DFT (r2SCAN) run on KPd3 (space group Pm-3m) finished: density = 8.25 g/cm³, cohesive energy = 2.96 eV/atom, states at Fermi level = 0.707 per eV per atom
r²SCAN+rVV10 run on Cs2NaScI6 (space group Fm-3m) finished: density = 4.34 g/cm³, energy above competing phases = 13 meV/atom, cohesive energy = 3.17 eV/atom
DFT (r2SCAN) run on LaHf4Zn8 (space group P4/mmm) finished: density = 9.58 g/cm³, energy above competing phases = 44 meV/atom, cohesive energy = 3.42 eV/atom, states at Fermi level = 0.60 per eV per atom
DFT (PBE) run on Gd2NiO4 (space group I4/mmm) finished: density = 8.04 g/cm³, energy above competing phases = 80 meV/atom, cohesive energy = 6.15 eV/atom, states at Fermi level = 0.34 per eV per atom